At the r2SCAN+rVV10 level, La2SnBi5 [#65] shows a lightness (L*) of 85, a CIELAB a* of 1, a CIE b* of 3 and a C*ab of 3.

According to r2SCAN+rVV10, KAuPuSe3 [#63] has a V/N of 26.7 A^3/atom.

At the r2SCAN meta-GGA level, ZrGaSb [#43] shows a reflectivity at 450 nm of 51 %, a reflectivity at 550 nm of 52 %, a reflectivity at 633 nm of 54 % and a reflectivity at 650 nm of 54 %.

At the HSE06 hybrid DFT level, KAc2AlO5 [#140] shows a computed E_gap of 5.40 eV.

At the r2SCAN meta-GGA level, CaRh6As4 [#187] shows a plasma energy of 3.03 eV, a Fermi-surface rms average of vF of 3.40 ×10⁵ m/s, a resistivity–mean free path product (ρλ) of 19.1 ×10⁻¹⁶ Ω m², a lowest plasma frequency ωp of 2.98 eV, a maximum Drude plasma frequency of 3.05 eV and a ρλ product along the best axis of 19.1 ×10⁻¹⁶ Ω m².

According to r2SCAN+U, Na3Mn3GeO8 [C2/m] has an O 2p orbital occupancy per atom of 5.1 and an oxygen 2p band centre (filled states only, valence band top at zero) of -3.33 eV.

At the r2SCAN meta-GGA level, VW3Cr2 [#123] shows an unscreened plasma energy of the conduction electrons of 5.93 eV, a smallest principal Drude plasma energy ħω_p of 5.81 eV, a first (lowest) plasmon energy of 12.30 eV, a total solar absorptance of an opaque surface of 38 %, a T_vis of a 10 nm film of 14 % and a width of the photon-energy range with hyperbolic dispersion of 0.00 eV.

At the HSE06 hybrid DFT level, Cs2TlPaF8 [#119] shows a computed E_gap of 5.38 eV.

According to HSE06 hybrid DFT, Ni2RhTe3 [P21/m] has a largest unsigned sphere-projected magnetic moment among nickel sites of 0.74 μB and a largest unsigned sphere-projected magnetic moment among rhodium sites of 0.18 μB.

At the r2SCAN meta-GGA level, ErTiSi [P4/nmm] shows a maximum ρλ over the transport axes of 61.6 ×10⁻¹⁶ Ω m² and a transport spin polarization of -8 %.

At the r2SCAN+U shifted to the HSE06 gap level, Suzuki-type Li6VCl8 shows a direct absorption edge (α = 10 μm⁻¹) of 7.23 eV, a direct optical absorption coefficient α at λ = 589 nm of 0.00 per μm and an ideal solar cell efficiency for a 0.5 μm thick absorber with direct absorption only of 0.0 %.

At the r2SCAN+rVV10 level, CH2N4O [#92] shows a H–N nearest-neighbor distance of 1.04 Å, a C–O nearest-neighbor distance of 1.25 Å and a first-neighbor distance r(N–N) of 1.27 Å.

According to r2SCAN meta-GGA, Hf8Zn2C3N3 [#164] has a plasma energy of 3.18 eV, a Fermi-surface rms average of vF of 4.28 ×10⁵ m/s, a resistivity–mean free path product (ρλ) of 22.8 ×10⁻¹⁶ Ω m², a lowest plasma frequency ωp of 1.09 eV, a maximum Drude plasma frequency of 3.82 eV and a ρλ product along the best axis of 16.0 ×10⁻¹⁶ Ω m².

According to r2SCAN meta-GGA, LaIrPt [#187] has an enthalpy of formation of -0.90 eV/atom.

At the r2SCAN+rVV10 shifted to the HSE06 gap level, C37H28O4 [#82] shows a direct absorption edge (α = 1 μm⁻¹) of 4.32 eV, a computed energy difference ΔE (absorption onset minus band gap) of 0.03 eV, a direct absorption edge (α = 10 μm⁻¹) of 4.36 eV, a direct optical absorption coefficient α at λ = 589 nm of 0.00 per μm and an ideal solar cell efficiency for a 0.5 μm thick absorber with direct absorption only of 0.0 %.

At the r2SCAN meta-GGA level, GdTaO4 [P2/c] shows a valence-band separation Ev1 − Ev2 within the VBM spin channel of 0.07 eV.

At the r2SCAN shifted to the HSE06 gap level, CaSbO2Br [#11] shows a 589 nm refractive index along an indicatrix axis inclined at 28° to a of 1.96, a refractive index for 589 nm light polarised parallel to the b-axis of 2.06 and a refractive index (589 nm, 14° from c) of 2.07.

According to r2SCAN meta-GGA, Rb2KRhF6 [#225] has a hydrostatic pressure coefficient of the energy gap of 39.3 meV/GPa, a computed volume deformation potential of the band gap aV of -1.68 eV, a computed hydrostatic deformation potential of the lowest direct gap (dE/d ln V) of -1.68 eV and a bulk modulus of elasticity of 42.7 GPa.

At the r2SCAN meta-GGA level, YScGeO5 [#15] shows a volumetric mass density of 4.70 g/cm3.

At the r2SCAN+rVV10 level, AgNb4P2S20 [#15] shows an average Bader charge of Ag of 0.43 e, an average Bader charge of Nb of 1.78 e, an average Bader charge of P of 1.69 e and an average Bader charge of S of -0.55 e.

According to r2SCAN+rVV10, AmBr2 (americium dibromide) [#62] has an enthalpy of formation of -2.07 eV/atom.

According to r2SCAN meta-GGA, Ca2Ag3Ge2 [#12] has an interband ε2 at 3 eV of 11 and an interband ε2 at 5 eV of 5.4.

At the r2SCAN meta-GGA level, Ag2VO2(AsO4) [#2] shows a compression modulus of 63 GPa.

According to r2SCAN+U, SrLaCuRuO6 [#7] has an average Bader charge of Sr of 1.63 e, an average Bader charge of La of 2.18 e, an average Bader charge of Cu of 1.27 e, an average Bader charge of Ru of 2.07 e and an average Bader charge of O of -1.19 e.

According to r2SCAN meta-GGA, Ti2MnFeIr2Al2 [P-4m2] has a d ln M/d ln V of 2.31 and a bulk modulus of elasticity of 163 GPa.

According to r2SCAN+rVV10, LiNpICl4 [C2/m] has a magnitude of the Np spin magnetic moment with spin-orbit coupling of 2.71 μB.

According to r2SCAN meta-GGA, BiPdF6 [Fm-3m] has an ε′(633 nm) of 2.4 and an imaginary part of the dielectric function at 633 nm of 0.36.

At the r2SCAN+rVV10 level, Rb2Te [P63/mmc] shows an enthalpy of formation of -1.19 eV/atom.

At the HSE06 hybrid DFT level, K2PdF6 (potassium hexafluoropalladate(IV)) [#164] shows a computed E_gap of 4.40 eV.

At the r2SCAN meta-GGA level, Ho4Co3Ga16 [#123] shows an ε′(633 nm) of 5.6 and an imaginary part of the dielectric function at 633 nm of 31.

According to r2SCAN meta-GGA, Ti2Nb3Al4 [C2/m] has an enthalpy of formation of -0.37 eV/atom.

At the r2SCAN meta-GGA level, CrB-type ZrAl [#63] shows a Zr-site Vzz of -8.36 ×10²¹ V/m², an EFG asymmetry (Zr) of 0.58, a Zr quadrupolar coupling constant CQ (absolute value) of 35.6 MHz, a Zr NQR frequency ν_NQR (highest line) of 10.1 MHz, an Al-site Vzz of 2.06 ×10²¹ V/m² and an EFG asymmetry (Al) of 0.28.